Computed values

At the optB88-vdW//rev-vdW-DF2 level, the reaction SiH2CH3* → CH3* + SiH2* on Ni-terminated δ-Ni2Si(100) (axes b < a < c) (remark: not checked against measurements) shows a reaction energy at infinite separation of the adsorbed species of 0.80 eV.
According to r2SCAN+rVV10, the reaction [C2H6N]* + Ru(EtCp)(dmpd) → dmpd* + [C2H6N]Ru(EtCp)* (Ru(EtCp)(dmpd) = (2,4-dimethylpentadienyl)(ethylcyclopentadienyl)ruthenium) at a full inhibitor layer of bis(dimethylamino)dimethylsilane (bound by SiMe2(NMe2)2 → SiC4H12N* + C2H6N*; 1.1 per nm²), less one molecule per cell, on bare TiN(100) surface (1.78 nm² supercell) (remark: not checked against measurements; a structure isn't fully relaxed; its electronic state is in doubt; other bonds change too) has a reaction energy from the separated reactants to the adsorbed products of 0.56 eV.